{"compound": "Cd2SbAs", "space_group": "P212121", "method": "r²SCAN+rVV10", "V/N [Å3/atom]": 26}
{"compound": "rhombohedral Sc₃B₄O", "space_group": "R3̄m", "method": "r2SCAN meta-GGA", "V/N [Å3/atom]": 10}
{"compound": "trigonal ZnCdO₂", "space_group": "P3m1", "method": "r2SCAN meta-GGA", "V/N [Å3/atom]": 13}
{"compound": "rhombohedral Ga₂Pt₃", "space_group": "R3̄m", "method": "r2SCAN meta-GGA", "V/N [Å3/atom]": 17}